Calculated properties

alpha-alumina (space group R$\bar{3}$c), Fe$_{\mathrm{i}}$, q = +1, 3 unpaired spins; PBEsol; distance from Fe to O (the 4 nearest O) 2.06 Å; distance from Fe to O (the 5th to 6th nearest O) 2.08 Å; distance from Fe to Al (the 2 nearest Al) 2.19 Å